[PBEsol] BaNi2Ge (10-10) [P63/mmc], 10.7 Å film (remark: doubtful): density of states within about 0.2 eV of the Fermi energy = 0.736 states/eV per atom
[r2SCAN] Ba2Pt [R-3m], (11-20) surface, 11.3 Å film: density of states within about 0.2 eV of the Fermi energy = 0.630 states/eV per atom
[HSEsol+SOC] Zr2PdAl3 (10-10) [P63/mmc], 4.6 Å film: density of states within about 0.2 eV of the Fermi energy = 0.679 states/eV per atom
[r2SCAN] Ir4Co, slab cut parallel to the (0001) plane, about 11 Å thick ({111} on the underlying cubic axes), with Ru for the outermost Ir: density of states within about 0.2 eV of the Fermi energy = 1.202 states/eV per atom, electron spin polarization in an energy window around EF = -12.98 %, maximum local spin moment = 1.935 μ_B
[PBEsol] BaRhIrSn2 (100) [P4/nmm], 6.9 Å film: density of states within about 0.2 eV of the Fermi energy = 0.587 states/eV per atom
[PBEsol] DyWB4 (010) [Pbam], 5.8 Å film: density of states within about 0.2 eV of the Fermi energy = 1.182 states/eV per atom, electron spin polarization in an energy window around EF = -60.99 %, maximum local spin moment = 4.747 μ_B
[PBEsol] WPt2Ni (100) [I4/mmm], 5.7 Å film: density of states within about 0.2 eV of the Fermi energy = 1.133 states/eV per atom
[HISS] Mo4Cr (110) [I4/m], 4.9 Å film: density of states within about 0.2 eV of the Fermi energy = 0.664 states/eV per atom
[HSE06] MnCo5Ga4 (110) [P4/mmm], 4.0 Å film: density of states within about 0.2 eV of the Fermi energy = 0.201 states/eV per atom, electron spin polarization in an energy window around EF = 19.36 %, maximum local spin moment = 3.989 μ_B
[r2SCAN] ScW [P4/nmm]: density of states within about 0.2 eV of the Fermi energy = 0.765 states/eV per atom, mean magnitude of the group velocity on the Fermi surface = 3.320 10⁵ m/s
[vdW-DF2] Sc3NiAl3Si2 [P-62m], (10-10) surface, 11.3 Å film: density of states within about 0.2 eV of the Fermi energy = 0.378 states/eV per atom
[HSE06] Pt, (10-10) film, about 10 Å thick: density of states within about 0.2 eV of the Fermi energy = 0.962 states/eV per atom
[PBEsol] IrCo2Ni (11-20) [P-6m2], 3.9 Å film: density of states within about 0.2 eV of the Fermi energy = 1.504 states/eV per atom, electron spin polarization in an energy window around EF = -42.48 %, maximum local spin moment = 1.965 μ_B
[PBEsol] La3Ir (100) [Pnma], 3.7 Å film: density of states within about 0.2 eV of the Fermi energy = 1.603 states/eV per atom
[PBEsol] RuInO4 (010) [P2/c], 11.4 Å film (remark: not the ground state; doubtful: two programs disagree under PBEsol): density of states within about 0.2 eV of the Fermi energy = 0.618 states/eV per atom, maximum local spin moment = 1.093 μ_B
[PBEsol] LaRhNiSnSb [P4/nmm] (remark: doubtful): density of states within about 0.2 eV of the Fermi energy = 0.639 states/eV per atom
[r2SCAN] Sc2Hf2N3 (110) [C2/m], 9.1 Å film: density of states within about 0.2 eV of the Fermi energy = 0.553 states/eV per atom
[PBEsol] SrMnSi [P4/nmm], (100) surface, 5.9 Å film: density of states within about 0.2 eV of the Fermi energy = 0.901 states/eV per atom, electron spin polarization in an energy window around EF = 7.19 %, maximum local spin moment = 2.143 μ_B
[HSE06] CuSnSb2 (110) [I-42d], 10.9 Å film: density of states within about 0.2 eV of the Fermi energy = 0.246 states/eV per atom
[r2SCAN] VCrFe2 [F-43m], (110) surface, 4.0 Å film (remark: doubtful): density of states within about 0.2 eV of the Fermi energy = 0.922 states/eV per atom, electron spin polarization in an energy window around EF = -30.88 %, maximum local spin moment = 2.429 μ_B
[MVS] Pd4AuIn [C2/m]: density of states within about 0.2 eV of the Fermi energy = 0.373 states/eV per atom
[HSE06] Sc3HfSn2C2 [P3m1]: density of states within about 0.2 eV of the Fermi energy = 0.284 states/eV per atom
[PBEsol] Mg3Ir2Ag, slab cut parallel to the (110) plane, about 11 Å thick (on the ordered crystal's own axes), with Au for the outermost Ag: density of states within about 0.2 eV of the Fermi energy = 0.474 states/eV per atom
[PBEsol] CrTiHfN3 (11-20) [P3m1], 4.6 Å film (remark: not the ground state; doubtful): density of states within about 0.2 eV of the Fermi energy = 0.650 states/eV per atom, maximum local spin moment = 2.357 μ_B
[r2SCAN] Pd2Au8Ag (110) [C2/m], 7.8 Å film: density of states within about 0.2 eV of the Fermi energy = 0.271 states/eV per atom
[r2SCAN] Fe4IrAl5, (110) film, about 8 Å thick, with Zn for the outermost Al: density of states within about 0.2 eV of the Fermi energy = 0.501 states/eV per atom, electron spin polarization in an energy window around EF = -13.78 %, maximum local spin moment = 2.893 μ_B
[PBEsol] BaAl2Ge2 (100) [I4/mmm], 4.3 Å film (remark: doubtful): density of states within about 0.2 eV of the Fermi energy = 0.741 states/eV per atom
[rev-vdW-DF2] Ta4Co5, (100) film, about 12 Å thick ({110} on the underlying cubic axes), with Ni for the outermost Co: density of states within about 0.2 eV of the Fermi energy = 1.078 states/eV per atom
[r²SCAN+rVV10] Ti2TaCo3 (101) [P4/mmm], 8.2 Å film: density of states within about 0.2 eV of the Fermi energy = 0.794 states/eV per atom
[HSE06] RhZnSn (110) [F-43m], 4.3 Å film (remark: doubtful): density of states within about 0.2 eV of the Fermi energy = 0.268 states/eV per atom
[SG4] Au3InGaSb, slab cut parallel to the (100) plane, about 8 Å thick (on the ordered crystal's own axes), with Cd for the outermost In: density of states within about 0.2 eV of the Fermi energy = 0.246 states/eV per atom
[HISS] La2AlSi (010) [P21/m], 12.2 Å film: density of states within about 0.2 eV of the Fermi energy = 0.428 states/eV per atom